DFT-r2SCAN predicts that an O atom (bonded to 2 In and 2 Zn; 3.83 Å from the defect) at interstitial H (charge -1; as a hydroxyl; nearest metals Zn at 2.4 Å, In at 2.5 Å, In at 2.5 Å, In at 2.6 Å and Ga at 2.9 Å) in low-density a-InGaZnO4 model with ρ = 5.53 g·cm⁻³ (remark: not checked against measurements; a learned potential made the glass; it may ionize in a larger cell; metals trap two of the electrons, and in HSE06 such forms are almost never as stable as charge +1; without the cell's charged background, about 0.2 eV higher per unit of positive charge; with the core hole its sign may differ) has an initial-state O 1s binding-energy shift (relative to its element's mean in the defect-free film) of 0.49 eV and an initial-state O 1s binding-energy shift (relative to the same atom without the defect) of -0.02 eV.